Compound; Symmetry; System; Method; Result
orthorhombic FeCoPtPd intermetallic; Pmmm; cell parameters taken from FeCoPtNi; DFT (LDA); magnetic moment 1.26 μB/atom
monoclinic ZnHfNbC (zinc hafnium niobium carbide); P2/m; -; DFT (r2SCAN); Debye temperature from elastic constants 341.7 K